DFT results

Te3O8 [C2]
functional: r2SCAN+rVV10
G: 72 GPa
Young's modulus (Y): 172 GPa